DFT results

When silicon on the selenium site (SiSe) (site 1 of 2) in Se₂Ta (#8) (1-in-24 replacement) is calculated with r2SCAN+D3(BJ), the substitutional energy is 2.32 eV. We ran HSE06 on iridium on the indium site (IrIn) in InSb (#156) (1-in-18 replacement) (remark: doubtful: it includes the strain energy of another functional's geometry) and found that its substitutional energy is 2.09 eV. We ran TM on Cd substituting for Ga in Ta10Ga6N (P-31m) (1 in 12) (remark: doubtful: it includes the strain energy of another functional's geometry) and found that its substitutional energy is 2.42 eV. We ran LDA on Cd substituting for Ag in K2AgSb (Cmcm) (1 in 8) (remark: doubtful: it includes the strain energy of another functional's geometry) and found that its substitutional energy is 0.48 eV. We ran rVV10 on Bi substituting for Se (site 3 of 7) in TiMo3Se7Te (P1) (1 in 14) and found that its substitutional energy is 1.89 eV. When cadmium on the mercury site (CdHg) (site 3 of 5) in Hg₅Te₆Zn (#156) (1-in-15 replacement) is calculated with PET-OMAD-S (machine-learned potential), the substitutional energy is -0.47 eV. We ran WC on copper on the gallium site (CuGa) in Au₂BaGaGe (#67) (1-in-6 replacement) (remark: doubtful: it includes the strain energy of another functional's geometry) and found that its substitutional energy is 0.98 eV. When ruthenium on the niobium site (RuNb) in Mg₂NbO₆Sc (#146) (1-in-4 replacement) is calculated with r2SCAN+D3(BJ), the substitutional energy is 6.75 eV.